Computed values

* regular C-C bond with added H near the interface of SiO2 on the polar faces of 4H-SiC (model 4), d = 1.1 Å into 4H-SiC, interface 1: SiO2/Si-face 4H-SiC(0001): TASK (remark: one site in one model; shallow levels aren't counted; the passivant doesn't stay bonded at the defect; the defect moves or rebonds away from this site) favoured charge state with the Fermi energy at the 4H-SiC VBM 1 e, stable charge state at the CBM of 4H-SiC -1 e